Computed values

When K4SiO4 (P2_1/c) is calculated with r2SCAN, of the electrons alone, at long wavelengths, the index of refraction (n) is 1.577 and the birefringence is 0.009.
We ran r2SCAN, of the electrons alone, at long wavelengths on LiHfF5 (I-4) and found that its index of refraction (n) is 1.435 and its birefringence is 0.006.
When K3Bi2(AsO4)3 (C2/c) is calculated with r2SCAN, of the electrons alone, at long wavelengths, the index of refraction (n) is 1.861 and the birefringence is 0.045.
We ran r2SCAN, of the electrons alone, at long wavelengths on NaAuTe (Cmcm) and found that its index of refraction (n) is 2.509 and its birefringence is 0.581.
We ran HSE06, of the electrons alone, at long wavelengths on cubic BaZrO3 and found that its index of refraction (n) is 2.061 and its birefringence is 0.000.
When KHfF5 (Cmcm) is calculated with r2SCAN, of the electrons alone, at long wavelengths, the index of refraction (n) is 1.412 and the birefringence is 0.042.
When BaLu2S4 (P2/m) is calculated with r2SCAN, of the electrons alone, at long wavelengths, the index of refraction (n) is 2.215 and the birefringence is 0.178.